First-principles data

Task: estimate the GGA-PBEsol result for Cr2NbTe6 (P-31m) (remark: not the ground state).
Answer: D_calc 7.091 g/cm³, ⟨dNN⟩ 2.685 Å, unit-cell parameter a 6.363 Å, lattice parameter c 6.427 Å and ⟨dNN⟩ (Nb site, 6-fold coordination) 2.765 Å

Task: estimate the GGA-PBEsol result for orthorhombic IrPtNi₄Si₆ (Pmm2).
Answer: D_calc 8.890 g/cm³, ⟨dNN⟩ 2.330 Å, unit-cell parameter a 3.151 Å, unit cell dimension b 3.276 Å, lattice parameter c 14.30 Å and ⟨dNN⟩ (Ir site, 6-fold coordination) 2.426 Å